B<sub>3</sub>Fe<sub>2</sub>Ni in R32, same cell size and shape as Fe<sub>2</sub>RuB<sub>3</sub> by DFT-PBEsol → magnetic moment 0.3 μB/atom